| crystal | space group | case | functional | remark | result |
|---|---|---|---|---|---|
| vanadium(110)–TiO2-ended strontium titanate (001) interface | - | - | r2SCAN+rVV10 | this method failed a lab check: a work of adhesion's change between two substrates | work of separation 3.05 J/m²; work of adhesion Wad (at most 2γ_metal) 3.05 J/m²; contact angle 87.5 deg |
| P63/mmc Ti(0001) on I4/mmm KAgO(101) | - | - | r2SCAN+rVV10 | - | smallest cross-interface atomic separation 1.92 Å; interface dipole barrier 3.45 eV |
| P21 HfZrO4(001) [ferroelectric hafnia (100)] on I-42m Cu2ZnGeS4(001) | - | - | r2SCAN+rVV10 | - | work of separation 0.987 J/m²; smallest cross-interface atomic separation 2.02 Å; interface dipole barrier -0.170 eV |
| Ibam SiS2(100) on P63/mmc MoS2(0001) | - | - | r2SCAN+rVV10 | - | work of separation 0.154 J/m²; smallest cross-interface atomic separation 3.48 Å; interface dipole barrier -0.126 eV |
| zinc chloride (110)/Cu2CdSiS4(110) junction, fit 2 | - | - | r2SCAN+rVV10 with HSE06 band edges | - | valence-band offset (ZnCl2 minus Cu2CdSiS4) -2.78 eV; conduction-band offset (ZnCl2 minus Cu2CdSiS4) 0.434 eV |
| PdCoO2(0001) on a Ti2InN(0001) substrate, fit 3 | - | - | r2SCAN+rVV10 | - | work of separation 6.43 J/m²; smallest cross-interface atomic separation 2.34 Å; work function difference (PdCoO2 minus Ti2InN) -0.0485 eV |
| bilayer GaSe (space group 194) | - | - | r2SCAN+rVV10 | this method failed a lab check: work of separation | work of separation 0.239 J/m² |
| tungsten mononitride (10-10) on a tetragonal germanium dioxide (100) substrate, fit 2 | - | - | r2SCAN+rVV10 | this method failed a lab check: work of separation | work of separation 1.11 J/m² |
| Ccce AuSn4(001) on R-3m Sb(0001) | - | - | r2SCAN+rVV10 | - | work of separation 0.524 J/m²; smallest cross-interface atomic separation 2.96 Å; work function difference (AuSn4 minus Sb) 0.0464 eV |
| LaZn5(0001)/SiGe(110) interface | - | - | r2SCAN+rVV10 with HSE06 band edges | this method failed a lab check: a barrier's change between two metals on one substrate | n-type Schottky barrier 0.775 eV; p-type Schottky barrier 0.233 eV |
| trigonal InGeSbO6 | P321 | partner: Ag(001) | r2SCAN | - | r²SCAN adhesion energy per unit area on silver (001) 0.80 J/m²; wetting ratio with the silver (001) surface calculated using the r²SCAN meta-GGA 0.40; r²SCAN-calculated excess energy per unit area of the interface with Ag(001) 1.78 J/m² |
| TaIr3(100)/magnesium oxide (100) interface | - | - | r2SCAN+rVV10 with HSE06 band edges | this method failed a lab check: a barrier's change between two metals on one substrate | n-type Schottky barrier 2.80 eV; p-type Schottky barrier 3.89 eV |
| strontium oxide (100) on a zinc monoarsenide (100) substrate | - | - | r2SCAN+rVV10 | - | work of separation 0.444 J/m²; smallest cross-interface atomic separation 1.96 Å; interface dipole barrier -2.23 eV |
| P41212 SiO2(001) on I-42m NiSi3P4(100), fit 2 | - | - | r2SCAN+rVV10 | - | smallest cross-interface atomic separation 1.64 Å; interface dipole barrier -0.570 eV |
| Fm-3m NbN(100) on P63/mmc Dy(0001), fit 2 | - | - | r2SCAN+rVV10 | - | work of separation 2.90 J/m²; smallest cross-interface atomic separation 2.29 Å; work function difference (NbN minus Dy) -0.330 eV |
| junction between Al0.125Ga0.875As0.375Sb0.625 and Si0.0625Ge0.875Sn0.0625, (110) orientation, at the in-plane lattice constant of ZnS0.4Te0.6 | - | - | HSE06+SOC | this method failed a lab check: barrier for electrons | conduction-band offset (Si0.0625Ge0.875Sn0.0625 minus Al0.125Ga0.875As0.375Sb0.625) -0.463 eV |
| xenon(110) on a silver indium selenide (110) substrate | - | - | r2SCAN+rVV10 | - | work of separation 0.213 J/m²; smallest cross-interface atomic separation 3.59 Å; interface dipole barrier -0.427 eV |
| platinum(111)–sodium tantalate (010) interface | - | - | r2SCAN+rVV10 | - | metal–substrate distance 2.26 Å |
| Fm-3m RbBr(100) on P43212 ZnP2(001) | - | - | r2SCAN+rVV10 with HSE06 band edges | - | valence-band offset (RbBr minus ZnP2) -3.25 eV; conduction-band offset (RbBr minus ZnP2) -0.0130 eV |
| junction between zinc selenide and AlAs0.5P0.5, (110) orientation, at the in-plane lattice constant of GaAs0.6P0.4 | - | - | HSE06+SOC | this method failed a lab check: barrier for electrons | conduction-band offset (AlAs0.5P0.5 minus ZnSe) -0.0722 eV |
| ZrSSe/WSi2N4 van der Waals heterostructure | - | - | HSE06 with r2SCAN's spin-orbit shift | - | computed bandgap of WSi2N4 2.73 eV; computed bandgap of ZrSSe 1.38 eV |
| iron(110)–magnesium carbonate (10−14) interface | - | - | r2SCAN+rVV10 with HSE06 band edges | - | n-type Schottky barrier 2.53 eV |
| AuSn4(010)/CdZnTe2(100) [zincblende (110)] interface | - | - | r2SCAN+rVV10 with HSE06 band edges | this method failed a lab check: a barrier's change between two metals on one substrate | n-type Schottky barrier 0.862 eV; p-type Schottky barrier 0.667 eV |
| tetragonal Hg5Al2Te8 | I-4m2 | - | r2SCAN+rVV10 | - | magnetic moment 0.00 μ_B/atom |